DFT results

According to PBE+D3(BJ), a 2D form of monoclinic copper gallium bromide CuGaBr₄ (P2/m) (2 layers) has an ionization energy of 5.17 eV.
According to LDA, neutral antisite Si on the Ni sublattice (Si_Ni) in rhombohedral cobalt nickel silicide CoNiSi₄ (R3̄m) (24-atom cell, from the pure elements) (remark: doubtful: it includes the strain energy of another functional's geometry) has a formation energy of 2.75 eV.
According to PBE0, rhombohedral Al₂SbAs (R3m) has a calculated band gap of 1.73 eV.
According to rSCAN, a 2D form of beta-magnesium chloride (P3̄m1) (2 layers) has an ionization energy of 8.61 eV.
According to PBE, tetragonal magnesium cadmium zinc oxide Mg₂CdZnO₄ (P4mm) has a lattice constant a of 3.129 Å and a lattice constant c of 9.015 Å.
At the PBE level, neutral antisite Ga on the Al sublattice (Ga_Al) (site 1 of 2) in orthorhombic GaAl₂BN₄ (Fmm2) (32-atom cell) shows a mean outward shift of the defect site's first shell of neighbours of 0.053 Å and a largest shift of a host atom of 0.059 Å.
At the r2SCAN level, Ga2AsSb (Cm) shows a volume of 25.8 Å³ per atom.
At the RPBE level, the (112̄0) surface plane of rhombohedral gallium aluminum phosphide GaAlP₂ (R3m) (7.8 Å film) shows a surface energy of 0.74 J/m².